Computed values

Q: What does r²SCAN+rVV10 with HSE06 band edges give for I4/mmm Sr3Ti2O7(001) on Fm-3m SrS(100)?
A: The band offset VBM(Sr3Ti2O7) − VBM(SrS) is 0.0592 eV and the band offset CBM(Sr3Ti2O7) − CBM(SrS) is 0.0952 eV.

Q: What does r²SCAN+rVV10 give for TiSi(001) on a Lu2SiO5(20-1) substrate (remark: this method failed a lab check: work of separation)?
A: The W_sep is 1.21 J/m2.

Task: estimate the r²SCAN+rVV10 result for Amm2 La4O4Se3(110) on R-3m RbErS2(10-11).
Answer: W_sep 1.02 J/m2, shortest distance across the interface 2.17 angstrom and interfacial dipole shift 0.272 eV

Q: What does r2SCAN give for RuTi on amorphous ZrO2 (remark: a learned potential made the glass; this method failed a lab check: effective work function on HfO₂)?
A: The EWF is 3.89 eV.

Q: What does r²SCAN+rVV10 with HSE06 band edges give for Fm-3m CaSe(100) on I-42m Cu2HgSiTe4(001)?
A: The band offset VBM(CaSe) − VBM(Cu2HgSiTe4) is -1.02 eV and the band offset CBM(CaSe) − CBM(Cu2HgSiTe4) is 1.13 eV.

Task: estimate the r²SCAN+rVV10 with HSE06 band edges result for Ca3BN3(110) contacted by Al(111) (remark: this method failed a lab check: a barrier's change between two metals on one substrate).
Answer: Schottky barrier Φn -0.0125 eV and Schottky barrier Φp 1.30 eV

Q: What does HSE06 with spin–orbit coupling give for the junction between GaAs1−xSbx (x = 0.4375) and InxAl1−xAs (x = 0.375) (substrate: In0.375Al0.625As(001))?
A: The band offset CBM(In0.375Al0.625As) − CBM(GaAs0.5625Sb0.4375) is 0.217 eV, the band offset VBM(GaAs0.5625Sb0.4375) − VBM(In0.375Al0.625As) is 0.734 eV, the calculated bandgap of GaAs0.5625Sb0.4375 is 0.776 eV and the calculated bandgap of In0.375Al0.625As is 1.73 eV.

Q: What does r²SCAN+rVV10 with HSE06 band edges give for the LaSeF(0001)/InP(111)B interface, fit 2?
A: The band offset VBM(LaSeF) − VBM(InP) is -0.834 eV and the band offset CBM(LaSeF) − CBM(InP) is 0.232 eV.

Q: What does r²SCAN+rVV10 with HSE06 band edges give for SrS(100) contacted by Ta4N5(001) (remark: this method failed a lab check: a barrier's change between two metals on one substrate)?
A: The Schottky barrier Φn is 0.528 eV and the Schottky barrier Φp is 2.89 eV.

Q: What does r²SCAN+rVV10 give for Ru(0001) on a LaTe(100) substrate?
A: The W_sep is 2.32 J/m2, the shortest distance across the interface is 2.68 angstrom and the work function difference (Ru minus LaTe) is 2.33 eV.

Task: estimate the r²SCAN+rVV10 result for ScSe(100) on a GdGaO3(001) substrate (remark: this method failed a lab check: work of separation).
Answer: W_sep 2.01 J/m2

Q: What does r²SCAN+rVV10 give for CaF2(110) on a ZnSiAs2(110) substrate?
A: The W_sep is 0.859 J/m2, the shortest distance across the interface is 1.70 angstrom and the interfacial dipole shift is -2.28 eV.

Q: What does r²SCAN+rVV10 give for ScNi2(111) on a Mg(0001) substrate?
A: The W_sep is 2.68 J/m2, the shortest distance across the interface is 2.44 angstrom and the work function difference (ScNi2 minus Mg) is 0.909 eV.

Task: estimate the r²SCAN+rVV10 with HSE06 band edges result for P63/m Si3N4(10-10) on P-4m2 AlInP2(100) [zincblende (110)].
Answer: band offset VBM(Si3N4) − VBM(AlInP2) -0.767 eV and band offset CBM(Si3N4) − CBM(AlInP2) 2.84 eV

Task: estimate the r²SCAN+rVV10 with HSE06 band edges result for Ag3PS4(010) contacted by CuAl(001) (remark: this method failed a lab check: a barrier's change between two metals on one substrate).
Answer: Schottky barrier Φn 1.52 eV and Schottky barrier Φp 0.772 eV

Task: estimate the r²SCAN+rVV10 result for Mo3Ga(110) on a cubic HfO2(110) substrate, fit 2 (remark: this method failed a lab check: work of separation).
Answer: W_sep 2.44 J/m2